DFT results

Formula  Space group  Case  Functional  Average volume per atom [Å^3/atom]
RuCoNiCu2Al5  Amm2  -1.2% uniaxial strain along [001]  PET-OMat-S (machine-learned potential)  12.6
Sr2AsBr  R-3m  -  LDA  30.3